formula & case & theory & remark & thermochemical onset at 0 K [eV] \\
\hline
gas-phase dissociative electron attachment e⁻ + nBu → CH3CH2CH2CH⁻ + H & parent molecule: butyl radical & CCSD(T)//ωB97X-D3(BJ) & not checked against measurements & 4.00 \\